Calculated properties

Calculations on the (10-10) face of ZrNbC2 (R-3m) (5.6-Å-thick slab) with PBEsol yield a mean distance to the nearest neighbour of 2.067 Å, a distance between the film's outermost nuclei of 4.381 Å and a shortest distance between two atoms of 1.975 Å.
Calculations on TiSnSe4 (C2/m) with PBE+D3(BJ) yield a lattice constant a of 13.32 Å, a lattice constant b of 3.635 Å, a lattice constant c of 6.601 Å, a density of 5.761 g/cm³, a mean distance to the nearest neighbour of 2.597 Å and a β of the conventional cell of 119.5 °.
Calculations on a neutral Y vacancy (10-fold site) in Y2Pt2SiTe (R3m) (24-atom cell) with PBE yield a density of states within about 0.4 eV of the Fermi level of 0.310 states/eV per atom.
Calculations on a neutral Cu vacancy in Ba2CuScO4 (P4/mmm) (relative to the pure elements, supercell of 32 atoms) with PBEsol yield a defect formation energy of 2.0 eV.